First-principles data

linear response in PBEsol gives CdMoPdTi2 (space group I4mm) an electron-phonon interaction constant λ of 0.32. linear response in PBEsol gives theta-CuGa2 (space group P4/mmm) an electron-phonon interaction constant λ of 0.37. linear response in PBEsol predicts that BaZn2 (space group P6/mmm) has an electron-phonon interaction constant λ of 0.63. linear response in PBEsol predicts that AgCuSe2 (space group P-4m2) has an electron-phonon interaction constant λ of 0.64. linear response in PBEsol gives Mo2N2Sr (space group P-3m1) an electron-phonon interaction constant λ of 0.37. linear response in PBEsol predicts that SrAu (space group Cmcm) has an electron-phonon interaction constant λ of 0.25. linear response in PBEsol gives AgBiIn4Na (space group P4/mmm) an electron-phonon interaction constant λ of 1.04. linear response in PBEsol gives Ag3Pt (space group Pm-3m) an electron-phonon interaction constant λ of 0.14. linear response in PBEsol gives AcAu (space group Pm-3m) an electron-phonon interaction constant λ of 0.62. linear response in PBEsol gives CdLuPd (space group P-62m) an electron-phonon interaction constant λ of 0.52. linear response in PBEsol predicts that LaMg2 (space group P6_3/mmc) has an electron-phonon interaction constant λ of 1.12. linear response in PBEsol predicts that IrRhSr (space group Imma) has an electron-phonon interaction constant λ of 2.15. linear response in PBEsol predicts that AuInLi2 (space group F-43m) has an electron-phonon interaction constant λ of 0.44. linear response in PBEsol predicts that RuSbZr (space group F-43m) has an electron-phonon interaction constant λ of 0.77. linear response in PBEsol predicts that Ag2Cl2O4Sr3 (space group I4/mmm) has an electron-phonon interaction constant λ of 0.23. linear response in PBEsol predicts that CHf2In MAX phase has an electron-phonon interaction constant λ of 0.16.